InMg2AgS4 (#31)
functional: r²SCAN+rVV10
bulk modulus: 61 GPa

Zr6N (#162)
functional: r²SCAN
bulk modulus: 111 GPa

AlCuNb (#38)
functional: r²SCAN
bulk modulus: 170 GPa

TaMo2B2 (Cmmm)
functional: r²SCAN
bulk modulus: 302 GPa

Ti5Sr4Si4O22 (#12)
functional: r²SCAN
bulk modulus: 141 GPa

ilmenite-type TaLiO3 (#148)
functional: r²SCAN+U
bulk modulus: 93 GPa
lab value: TaLiO3 (trigonal, R3c): bulk modulus = 126.36 GPa (298 K, Hill average of measured adiabatic single-crystal elastic constants)

CuPbF6 (#2)
functional: r²SCAN+U+rVV10
bulk modulus: 39 GPa

OsNbTi (#63)
functional: r²SCAN
bulk modulus: 226 GPa

CuCsSe4 (#19)
functional: r²SCAN
bulk modulus: 15 GPa

AsSe2 (#12)
functional: r²SCAN+rVV10
bulk modulus: 30 GPa

AuRh15Mn16Si16 (#8)
functional: r²SCAN
bulk modulus: 156 GPa

Ta5Ge3 (#140)
functional: r²SCAN+rVV10
bulk modulus: 220 GPa

SnAuCu (#139)
functional: r²SCAN
bulk modulus: 104 GPa

In5As3Se3 (#25)
functional: r²SCAN+rVV10
bulk modulus: 39 GPa

SrLiSb (#62)
functional: r²SCAN
bulk modulus: 36 GPa

GaMnRbF6 (#149)
functional: r²SCAN
bulk modulus: 37 GPa

Pd4CaSb2 (#136)
functional: r²SCAN
bulk modulus: 111 GPa

GaTa (#63)
functional: r²SCAN+rVV10
bulk modulus: 189 GPa

ThSi2 (#141)
functional: r²SCAN
bulk modulus: 111 GPa

La4TeS3 (P63/mmc)
functional: r²SCAN+rVV10
bulk modulus: 79 GPa

BiSc2Te (#194)
functional: r²SCAN
bulk modulus: 66 GPa

AlIrZr (#38)
functional: r²SCAN
bulk modulus: 179 GPa

Au5Pd6Zr (#65)
functional: r²SCAN
bulk modulus: 169 GPa

ZrNb3C (Pnma)
functional: r²SCAN
bulk modulus: 176 GPa